Formula; Symmetry; Functional; Result
Pt₂RhSc₈; C2/m; r2SCAN meta-GGA; "average QTAIM atomic volume of Sc 13.2 Å3; average QTAIM atomic volume of Pt 39.3 Å3; average QTAIM atomic volume of Rh 41.5 Å3"
AlBiBr₆; P1̄; r2SCAN+rVV10; "hole mass 5° off [011] 2.4 m_0; hole mass 10° off [011̄] 9.4 m_0; hole eff. mass (5° from bc-plane normal) 19 m_0"
ordered Hf₀.₇₅Zr₀.₂₅; P6₃/mmc; r2SCAN meta-GGA; "principal EFG component Vzz at the Hf site 9.09 ×10²¹ V/m²; Hf quadrupolar asymmetry parameter ηQ 0.19; size of the Hf NMR quadrupolar coupling CQ 740 MHz; highest zero-field quadrupole resonance frequency of the Hf nuclei 158 MHz; principal EFG component Vzz at the Zr site 4.61 ×10²¹ V/m²; Zr quadrupolar asymmetry parameter ηQ 0.00"
NaLiIn2I4; P2/m; r2SCAN+rVV10; E(VB) − E(VB−1) 0.81 eV